Computed values

Crystal & Space group & Case & Method & Energy relative to the unstrained structure [meV atom⁻¹] & Uniaxial stress σ (positive in tension) [GPa] \\
\hline
BP & P-6m2 & uniaxial [1-100] strain of -1% & GFN1-xTB (tight binding) & 1.765 & -3.556 \\